Calculated properties

Within HSE06-D3(BJ)//r²SCAN+rVV10, the etch step *Sn + *OH + HCl(g) → *Sn-Cl + H2O(g) (HCl turning OH into H2O; once the site has reacted with 1 HCl) on pristine rutile SnO$_2$(110) (simulation box with 1.29 nm² in-plane area) (remark: not checked against measurements; a better way to the gas may need less; sensitive to the slab's thickness) is found to have a desorption energy of the gas-phase product of 2.09 eV.
The etch step *Zn + *SH + HCl(g) → *Zn-Cl + H2S(g) (HCl turning SH into H2S; once the site has reacted with 1 HCl) on bare zinc-blende ZnS(110) (1.22 nm² cell) was studied in ωB97M-V//r²SCAN+rVV10 (remark: not checked against measurements; a better way to the gas may need less; the product is barely a minimum), where its E$_{des}$ of the gaseous product equals 0.04 eV.
Within HSE06-D3(BJ)//r²SCAN+rVV10, the etch step (*O)SiF3 + Cl(g) → *O• + SiClF3(g) (Cl• breaking the last Si-O back bond, from the Si side; once the site has reacted with 2 HF) on α-cristobalite SiO$_2$(101), θ(F) = 4.9 nm⁻² (periodic surface cell, 1.63 nm² in area) (remark: not checked against measurements) is found to have an E$_{des}$ of the gaseous product of 0.38 eV.
Within ωB97M-V//r²SCAN+rVV10, the etch step *GaCl2 + *N + HF(g) + HF(g) → *GaCl2-F + *N-H + HF(g), where F is shared with Ga and Ga (HF splitting its H-F bond over GaCl2 and N, with a second HF as the proton's relay) on GaN(0001) with 0.75 ML Cl (relative to top-layer Ga) (periodic surface cell, 1.05 nm² in area) (remark: not checked against measurements; a better way to the gas may need less; other bonds change too; the polar slab has an unscreened field; the product isn't quite the equation's) is found to have an E$_{des}$ of the gaseous product of 0.06 eV.
Within RPBE//r²SCAN+rVV10, the etch step *Ru + *Br → RuBr(g) (the Ru is an adatom, and takes Br from the terrace) on Ru(10$\bar{1}$0) + 1.1 Br nm⁻² (terrace) (periodic surface cell, 0.92 nm² in area) (remark: not checked against measurements; its electronic state is in doubt; r2SCAN+rVV10's magnetism here may be an artefact; the open-shell product is less sure) is found to have an E$_{des}$ of the gaseous product of 5.40 eV.
The reaction Si-H* + AlH3(NMe3) → Si-AlH2(NMe3)* + H2 (ligand exchange on a hydrogen-ended surface) on Si(100)-2×1 fully terminated by H–Si–Si–H dimers (simulation box cross-sectional area: 1.18 nm2) was studied in rev-vdW-DF2//r²SCAN+rVV10 (remark: not checked against measurements; includes a rearrangement after desorption), where its gaseous product desorption energy equals -0.10 eV.
Within HSE06-D3(BJ)//r²SCAN+rVV10, the ligand transfer F* + Si(CH3)4 → CH3* + SiF(CH3)3, which hands CH3 to a top Li atom (originally bonded to 5 F) on LiF(100) slab (periodic surface cell, 1.18 nm² in area) (remark: not checked against measurements; includes a rearrangement after desorption) is found to have an E$_{des}$ of the gaseous product of -0.49 eV.
The etch step (*N)2SiF2 + HF(g) + H2O(g) → (*N)SiF3 + *NH + H2O(g) (HF breaking the Si-N back bond, with H2O as the proton's relay; once the site has reacted with 1 HF) on amorphous Si$_3$N$_4$ with NH$_2$ and NH surface densities of 4.3 and 4.3 nm⁻² (fourfold-coordinated Si, initially 1.59/1.60 Å from its F neighbors and 1.71/1.73 Å from its N neighbors, 1.71 Å bond dissociates, 1.16 nm² simulation cell) was studied in RPBE//r²SCAN+rVV10 (remark: not checked against measurements; a better way to the gas may need less; its edge-sharing tetrahedra may be unusually reactive; one patch of a glass that a learned potential made; one site of one small amorphous model; the surface is metastable, as it has a lower form), where its desorption energy of the gas-phase product equals 0.09 eV.
The etch step *Ta + *OH + HCl(g) → *Ta-Cl + H2O(g) (HCl turning OH into H2O) on amorphous Ta$_2$O$_5$ (4.7 OH/nm²) (periodic surface cell, 1.27 nm² in area) was studied in ωB97M-V//r²SCAN+rVV10 (remark: not checked against measurements; a better way to the gas may need less; one patch of a glass that a learned potential made; the surface is metastable, as it has a lower form), where its E$_{des}$ of the gaseous product equals 1.31 eV.
The reaction O-H* + ZrCl4 → O-ZrCl3* + HCl (first ligand exchange) on chlorinated α-Al$_2$O$_3$(0001) (terminal Cl density 5.1 nm⁻², bridging OH density 5.1 nm⁻²) (simulation box cross-sectional area: 1.37 nm2) was studied in RPBE//r²SCAN+rVV10 (remark: not checked against measurements; includes a rearrangement after desorption), where its gaseous product desorption energy equals -1.08 eV.